First-principles data

At the DFT-HSE06 level, HOSY in P2_1/m shows a calculated energy band gap of 3.7 eV.